Computed values

Crystal  System  Method  Remark  Reaction threshold energy from thermochemistry at 0 K [eV]
gas-phase reaction e + SiCl → Cl⁺ + Si + 2e  -  r2SCAN-D4//ωB97X-D3(BJ)  not checked against measurements  17.47
the gas-phase ion-pair formation e⁻ + SbH2Cl → SbHCl⁺ + H⁻ + e⁻  -  CCSD(T)//ωB97X-D3(BJ)  not checked against measurements  10.39
the gas-phase dissociative electron attachment e⁻ + RuH(PF3)2 → RuH(PF3)⁻ + PF3  -  PBE0-D3(BJ)//ωB97X-D3(BJ)  not checked against measurements  0.54
the gas-phase dissociative ionization e⁻ + C2F5I → CF2ICF2 + F⁺ + 2 e⁻  parent molecule: pentafluoroiodoethane  B2GP-PLYP-D3(BJ)//ωB97X-D3(BJ)  this method's mean absolute error is over its lab check's limit  22.49